Computed values

| compound | symmetry | case | method | result |
|---|---|---|---|---|
| tetragonal Hf3TiO8 | I-42m | +2.4% uniaxial strain parallel to [110] | r2SCAN | lattice parameter a 4.999 angstrom; length of lattice vector c 10.36 angstrom; crystallographic density Dx 9.135 g/cm^3; mean nearest-neighbour distance 1.968 angstrom; smallest first-neighbour distance of oxygen 1.840 angstrom; longest O bond length in the first coordination shell 2.242 angstrom |
| monoclinic Na2Au2PbGe | Cm | +4.5% isotropic strain within the (001) plane | PBE | volume 24.7 Å³ per atom |